Calculated properties

Within PBEsol+DMFT at 600 K with a fixed double counting, paramagnetic, BeMn3Nb3Si2 [No. 189] (double counting: fixed, bands: pbesol, kelvin: 600) is found to have a DMFT gap in the paramagnetic phase of 0.0 eV, a DMFT mass renormalization of 2.58, a Sommerfeld coefficient γ per formula unit from DMFT of 27.9 mJ/(mol K²), a largest long-lived local moment along one axis in paramagnetic DMFT of 1.43 μB and a highest DMFT-calculated instantaneous local moment along the quantization axis of 2.47 μB.
In experiments on Fe2SiO4 (fayalite, Pnma), the formation enthalpy is -1479.9 kJ/mol (298 K). Within hybrid DFT (HSE06), Fe2SiO4 [No. 122] is found to have an enthalpy of formation of -2.15 eV/atom.
SnInSiN3 [No. 156] was studied in r2SCAN+rVV10, where its ρ equals 6.11 g/cm3, its decomposition energy ΔEd (compound minus competing phases) equals 269 meV per atom, its energy of cohesion equals 4.53 eV/atom and its N(EF) equals 0.06 per eV per atom.
YSr4CsAs4 [No. 14] was studied in r2SCAN+rVV10, where its calculated bandgap energy equals 1.11 eV.